Calculated properties

Co2MgB2 (space group I4/mmm) | LDA | calculated E_gap: 0.00 eV